crystal	symmetry	case	functional	remark	highest optical phonon frequency at Γ [cm^-1]
fluorite-type PtAl2	-	under uniaxial strain of -3.6% in the [001] direction	HSE06 hybrid DFT	without LO-TO splitting	333
GaAlBSb3	Imm2	-	DFT (PBEsol)	without LO-TO splitting	497